First-principles data

r2SCAN predicts that the Pt-Cu-Au compound Pt6Cu5Au (Immm) has an electric field gradient V_zz at Au of -5.84 ×10²¹ V/m², an asymmetry parameter η of the Au EFG tensor of 0.44, an Au quadrupolar coupling magnitude of 77.3 MHz and a highest zero-field quadrupole resonance frequency of the Au nuclei of 39.9 MHz.